Computed values

crystal, space group, theory, result
tetragonal K₄CrS₄, P4₂/nmc, r2SCAN+rVV10, μ_0M_s 0.092 T
triclinic TlPuGeO₅, P1̄, r2SCAN, μ_0M_s 0.29 T
orthorhombic Ni₅Pt₃, Cmmm, r2SCAN, μ_0M_s 0.63 T; spin polarization at the Fermi level -71 %
monoclinic Mn₂VSe₆, C2/m, r2SCAN+rVV10, μ_0M_s 0.43 T; spin polarization at the Fermi level 70 %